Crystal  Case  Theory  Remark  Piezoelectric charge coefficient (d33) [pm/V]  Piezoelectric charge coefficient (d31) [pm/V]  Piezoelectric charge coefficient (d15) [pm/V]  d33,f (clamped film, along c) [pm/V]
wurtzite AlN with Zn on 25% of the cation sites and W on 8.33% of the cation sites  stress-free, one quasi-random Al32Zn12W4N48 cell, single domain  r²SCAN+rVV10  this method missed its lab check; the gap is narrow, which makes responses unsure  5.9  -2.3  -3.0  4.35
wurtzite-type GaN substituted with beryllium on 12.5% of the cation sites and compensating nitrogen vacancies on 4.17% of the nitrogen sites  stress-free, one quasi-random Ga42Be6N46 cell, single domain  DFT (PBEsol)  the same calculation in r2SCAN+rVV10 missed its lab check  2.8  -1.5  -3.3  2.03
wz-GaN:Ca,Sn with 16.7% Ca and 16.7% Sn as percentages of all cation sites  stress-free, one quasi-random Ga32Ca8Sn8N48 cell, single domain  DFT (r2SCAN)  the same calculation in r2SCAN+rVV10 missed its lab check  6.4  -3.0  -4.7  4.16
wurtzite AlN with substitutional Mg (2.08% of cations) and substitutional O (2.08% of anions)  stress-free, one quasi-random Al47MgN47O cell, single domain  DFT (PBEsol)  the same calculation in r2SCAN+rVV10 missed its lab check  6.3  -2.6  -3.2  4.67